## trigonal Pt<sub>2</sub>BiTe<sub>3</sub> [#164], neutral Te antisite on the Bi site, relative to the pure elements, supercell of 36 atoms
r2SCAN-L results
remark: doubtful: it includes the strain energy of another functional's geometry
E<sub>form</sub>: -0.31 eV

## hexagonal CoAl<sub>3</sub> [#194], neutral missing Co atom, supercell size: 32 atoms, chemical potential limit: Al-rich
OFR2 results
remark: doubtful: it includes the strain energy of another functional's geometry
E<sub>form</sub>: 1.37 eV